{"compound": "clean Ru(0001)", "system": "reaction BuPO3H2 → O2P(OH)Bu* + H* (by O-H scission; BuPO3H2 = butylphosphonic acid), 1.01 nm² periodic slab model", "method": "r²SCAN+rVV10", "remark": "not checked against measurements", "reaction energy (from the separated reactants to the adsorbed products) [eV]": -2.90}